Calculated properties

Compound; System; Functional; Remark; Transition-state Si–I bond length for the bond being broken [Å]; Magnitude of the imaginary frequency at the transition state in the rigid-slab approximation [1/cm]; net Bader charge on the adsorbate in the activated complex [e]; ZPE(TS) − ZPE(reactant state) [eV]
surface reaction SiH2I2* → SiH2I* + I* over MnP-structured RhSi(011), Si-terminated, axes b < a < c, with a preadsorbed Cl density of 8.8 per nm²; surface cell area 1.58 nm²; rev-vdW-DF2; a lower path may have been missed; 2.95; 21; 0.04; 0.01
SiClI3* dissociation to SiClI2* + I* on the CoSi2(110) surface exposing both Co and Si; -; rev-vdW-DF2; -; 2.74; 58; -0.19; -0.02